DFT results

formula	space group	system	functional	remark	result	experiment
(110) rock-salt tantalum(IV) carbide surface	Fm3̄m	11.0 Å thick	DFT-LDA	doubtful: it includes the strain energy of another functional's geometry	E_surf 3.93 J m⁻²	TaC (phase not stated): mean surface energy 1.29 J/m² (1373 K)
(010) MoO2-type technetium(IV) oxide surface	-	4.8 Å thick	GGA-PBEsol	-	work function Φ 5.35 eV	-
trigonal Zn₆S₅Se	P3m1	-	GGA-PBEsol	-	calculated largest gap near E_F 1.549 eV; calculated energy of the lowest unoccupied state relative to the highest occupied state 1.549 eV	-
SnCdSeTe	R3m	neutral Sn-on-Te antisite, 28-atom cell	GGA-PBE	-	DOS within ~0.4 eV of E_F 0.237 states/eV per atom	-
hexagonal Th₅Bi₃	P6₃/mcm	La incorporated on the Th sublattice (La_{Th}) (8-fold site), substituted fraction x = 1/20	r2SCAN meta-GGA	-	DOS within ~0.4 eV of E_F 1.124 states/eV per atom	-
rock-salt LuS	Fm-3m	(110) surface, 5.6 Å film	PBE+D3(BJ)	-	calculated band-gap energy 0.00 eV	-
KAuCl4	I4/mcm	(100) surface, 10.6 Å film	DFT-LDA	-	ionization energy 7.12 eV	-
(010) β-TaNO surface	P2₁/c	5.0 Å thick	GGA-PBEsol	-	electron affinity χ 2.59 eV	-
(010) orthorhombic Ti₃CoPd₂Ge₃ surface	Amm2	5.7 Å thick	WC	doubtful: it includes the strain energy of another functional's geometry	E_surf 2.21 J m⁻²	-
Bi2Sb2STeSe4	Pm	-	PBE+D3	-	calculated band-gap energy 0.31 eV	-
orthorhombic InGaAs₂	Pmc2₁	-	PET-MAD-S 1.6 (machine-learned potential)	-	mean atomic volume 25.6 A^3/atom	-
(112̄0) rhombohedral BaHfO₂ surface	R3m	5.6 Å thick	GGA-PBE	-	electron affinity χ 2.11 eV	-
MgO	Fm-3m	(110) surface, 4.5 Å film	GGA-PBEsol	-	calculated band-gap energy 1.25 eV	bulk MgO (Fm-3m): band gap 7.7 eV (direct, optical)
monoclinic SnPbSi₃CGe₄	Cm	-	optB88-vdW	doubtful: the cell and its end members may not have kept one structure	energy of mixing ΔE_mix (reference states: Sn₂Si₃CGe₄ and Pb₂Si₃CGe₄, both in space group Cm) 21.42 meV per atom	-
trigonal PdNiSi	P31m	Sb incorporated on the Si sublattice (Sb_{Si}) (next to 6 Ni and 3 Pd), substituted fraction x = 1/9	rev-vdW-DF2	doubtful: it includes the strain energy of another functional's geometry	substitution energy E_sub 2.40 eV	-
CuCrS2	R3m	(11-20) surface, 6.9 Å film	MACE-MPA-0 (machine-learned potential)	-	E_surf 0.51 J m⁻²	-